Simulation summary

beta-Ga2O3, Ca_Ga-V_Ga, 4-fold O-coordinated Ga site (mean distance 1.84 Å) and 4-fold O-coordinated Ga site (mean distance 1.84 Å), total magnetic moment 4 μB for q = +2 and 3 μB for q = +1, metastable configuration for q = +1 by DD-r²SCAN (remark: it has rearranged away from the named sites; one charge is never the lowest (negative U); the same atoms are lower as another defect; the spin is unsure; the host also self-traps holes; such values missed their lab check) => vertical luminescence energy for valence-band hole capture, initial defect charge +1 0.21 eV, vertical hole photoionization energy of the defect in charge state +2 3.02 eV
anatase TiO2 (space group I41/amd), N on O's site, net spin 1 μB at charge +6 and 0 μB at charge +5, in a metastable form at charge +5 by HSE (remark: it has rearranged away from the named sites; one charge is never the lowest (negative U); an unsure charge correction; the host also self-traps holes; such energies were too low in their lab check) => vertical luminescence energy for valence-band hole capture, initial defect charge +5 0.07 eV, vertical hole photoionization energy of the defect in charge state +6 3.58 eV
Si, Ge_Si-Pt_Si, spin state with total moment 1 μB for defect charge +1 and 0 μB for defect charge 0 by HISS (remark: the spin is unsure; the pair isn't bound at some charges; such values missed their lab check) => photon energy of vertical emission on electron capture at charge +1, if radiative 0.73 eV, vertical electron photoionization energy of the defect in charge state 0 1.10 eV, vertical luminescence energy for valence-band hole capture, initial defect charge 0 0.32 eV, vertical hole photoionization energy of the defect in charge state +1 0.69 eV
C-type Y2O3, Sb_Y, Y site, CN = 6 (O), d_avg = 2.28 Å, M = 1 μB (q = +1), 0 μB (q = 0) by HSE (remark: one charge is never the lowest (negative U); the host also self-traps holes; such energies were too low in their lab check) => vertical luminescence energy for valence-band hole capture, initial defect charge 0 1.27 eV, vertical hole photoionization energy of the defect in charge state +1 4.06 eV
bixbyite In2O3 (space group Ia-3), Te_O, spin state with total moment 1 μB for defect charge +1 and 0 μB for defect charge 0 by DD-r²SCAN (remark: one charge is never the lowest (negative U); the host also self-traps holes; such values missed their lab check) => vertical luminescence energy for valence-band hole capture, initial defect charge 0 1.43 eV
alpha-Al2O3 (space group R-3c), interstitial Ta, net spin 1 μB at charge +4 and 0 μB at charge +3 by DD-r²SCAN (remark: the same atoms are lower as another defect; a lower electronic state was found; an unsure charge correction; such values missed their lab check) => photon energy of vertical emission on electron capture at charge +4, if radiative 2.76 eV, vertical electron photoionization energy of the defect in charge state +3 6.88 eV, vertical luminescence energy for valence-band hole capture, initial defect charge +3 3.27 eV, vertical hole photoionization energy of the defect in charge state +4 7.39 eV
ordered Hf0.5Zr0.5O2 (space group Pc), Fe_Hf, spin magnetic moments of 4 and 5 μB in charge states +2 and +1, respectively, metastable in charge state +2 by r²SCAN (remark: the same atoms are lower as another defect; may be a broken-symmetry spin state; the spin is unsure; a lower electronic state was found; such energies were too low in their lab check) => photon energy of vertical emission on electron capture at charge +2, if radiative 2.79 eV
AlN, Cr_Al, spin state with total moment 4 μB for defect charge -1 and 5 μB for defect charge -2 by HISS (remark: such values missed their lab check) => photon energy of vertical emission on electron capture at charge -1, if radiative 0.15 eV, vertical electron photoionization energy of the defect in charge state -2 1.71 eV, vertical luminescence energy for valence-band hole capture, initial defect charge -2 4.91 eV, vertical hole photoionization energy of the defect in charge state -1 6.47 eV
GaN, Ca_Ga-Cd_Ga, spin state with total moment 1 μB for defect charge +1 and 0 μB for defect charge 0 by DD-r²SCAN (remark: the spin is unsure; may be a broken-symmetry spin state; such values missed their lab check) => photon energy of vertical emission on electron capture at charge +1, if radiative 3.01 eV, vertical hole photoionization energy of the defect in charge state +1 0.68 eV
monoclinic ZrO2 (space group P21/c), interstitial O, net spin 1 μB at charge +1 and 0 μB at charge 0 by DD-r²SCAN (remark: one charge is never the lowest (negative U); such values missed their lab check) => photon energy of vertical emission on electron capture at charge +1, if radiative 2.89 eV
monoclinic HfO2, Si_Hf-V_O, O site, CN = 3 (Hf), d_avg = 2.08 Å, M = 1 μB (q = -1), 0 μB (q = -2) by DD-r²SCAN (remark: the host also self-traps holes; such values missed their lab check) => vertical luminescence energy for valence-band hole capture, initial defect charge -2 4.98 eV
4H-SiC, Y_Si, k configuration on the Si sublattice, M(q = 0) = 1 μ_B, M(q = -1) = 0 μ_B by HISS (remark: such values missed their lab check) => photon energy of vertical emission on electron capture at charge 0, if radiative 2.09 eV, vertical electron photoionization energy of the defect in charge state -1 3.15 eV, vertical luminescence energy for valence-band hole capture, initial defect charge -1 0.53 eV, vertical hole photoionization energy of the defect in charge state 0 1.59 eV
β-Si3N4, Ta_i, spin state with total moment 2 μB for defect charge +3 and 3 μB for defect charge +2 by DD-r²SCAN (remark: such values missed their lab check) => photon energy of vertical emission on electron capture at charge +3, if radiative 5.33 eV, vertical electron photoionization energy of the defect in charge state +2 6.30 eV, vertical luminescence energy for valence-band hole capture, initial defect charge +2 0.65 eV, vertical hole photoionization energy of the defect in charge state +3 1.62 eV
sinoite (Si2N2O), Cu_Si, spin state with total moment 1 μB for defect charge -2 and 0 μB for defect charge -3 by HISS (remark: such values missed their lab check) => photon energy of vertical emission on electron capture at charge -2, if radiative 0.44 eV, vertical electron photoionization energy of the defect in charge state -3 2.09 eV, vertical luminescence energy for valence-band hole capture, initial defect charge -3 5.34 eV, vertical hole photoionization energy of the defect in charge state -2 6.99 eV